## rock-salt BaS [Fm-3m, cubic]
r2SCAN+rVV10 results
C11: 106 GPa
C12: 17.1 GPa
C44: 18.6 GPa

## LiMgInO3 [Imm2]
HSE results
calculated energy gap: 4.2 eV

## Y8Si3Te4Se [R-3m, rhombohedral]
r2SCAN+rVV10 results
Y 4d orbital occupancy per atom: 2.0
mean energy of the filled yttrium 4d states measured from the Fermi level: -3.01 eV
Si 3p orbital occupancy per atom: 3.3
mean energy of the filled silicon 3p states measured from the Fermi level: -1.87 eV
Te 5s orbital occupancy per atom: 1.6
mean energy of the filled tellurium 5s states measured from the Fermi level: -12.27 eV

## Pu2N2F [C2/m, monoclinic]
r²SCAN results
mean Bader atomic volume of plutonium: 18.5 Å³
mean Bader atomic volume of nitrogen: 13.9 Å³
mean Bader atomic volume of fluorine: 12.3 Å³

## VCoNiIr [Pmmm, orthorhombic]
r²SCAN results
DOS(EF) (with SOC): 0.46 per eV per atom
cohesive energy with SOC: 5.35 eV atom⁻¹

## La5In [Cmmm, orthorhombic]
r²SCAN results
400–700 nm absorption cross section per volume of a sphere in water in the small-particle limit: 17 μm²/μm³
700–1350 nm absorption cross section per volume of a sphere in water in the small-particle limit: 3.2 μm²/μm³

## ZnGa4Al4 [I4/mmm, tetragonal]
r²SCAN results
bandwidth of hyperbolic dispersion: 0.00 eV
mean imaginary part of the interband dielectric function from 800 to 2500 nm: 79

## RbFeBP2O8(OH) [P21/c]
r2SCAN+U results
mean Bader atomic volume of rubidium: 26.9 Å³
mean Bader atomic volume of iron: 7.5 Å³
mean Bader atomic volume of hydrogen: 3.0 Å³
mean Bader atomic volume of boron: 1.1 Å³
mean Bader atomic volume of phosphorus: 2.8 Å³
mean Bader atomic volume of oxygen: 15.5 Å³

## KCuMnS3 [P21/m, monoclinic]
r²SCAN results
ωp: 1.47 eV
root-mean-square Fermi velocity: 2.56 ×10⁵ m/s
resistivity–mean free path product (ρλ): 63.8 ×10⁻¹⁶ Ω m²
lowest plasma frequency ωp: 0.23 eV
maximum Drude plasma frequency: 2.50 eV
resistivity–mean free path product along the best axis: 22.3 ×10⁻¹⁶ Ω m²

## RbK2H3 [Immm, orthorhombic]
r²SCAN results
average Bader charge of Rb: 0.77 e
average Bader charge of K: 0.79 e
average Bader charge of H: -0.78 e

## SrRuOsO6 [P312, trigonal]
r²SCAN results
hull distance: 0.0 meV atom⁻¹
cohesion energy: 5.38 eV atom⁻¹
mass per unit volume: 6.32 g/cc
formation energy with SOC: -1.684 eV atom⁻¹

## Y3Ni6Si2 [Im-3m, cubic]
r²SCAN results
formation enthalpy: -0.6 eV atom⁻¹

## SrMg4Au2 [P42/mnm]
r²SCAN results
dNN(Mg–Au): 2.80 Å
dNN(Sr–Au): 3.35 Å

## AlTa2Te4 [P21/c, monoclinic]
r2SCAN+rVV10 results
Al-site Vzz: -4.34 ×10²¹ V/m²
ηQ(Al): 0.61
magnitude of CQ(Al): 15.4 MHz
highest Al NQR frequency: 4.34 MHz

## Rb2LiGdCl6 [Fm-3m]
r2SCAN+rVV10 results
average Bader charge of Rb: 0.89 e
average Bader charge of Li: 0.91 e
average Bader charge of Gd: 2.07 e
average Bader charge of Cl: -0.79 e

## Mg3N2 [Ia-3]
r²SCAN results
C11: 218 GPa
C12: 69.8 GPa
C44: 94.3 GPa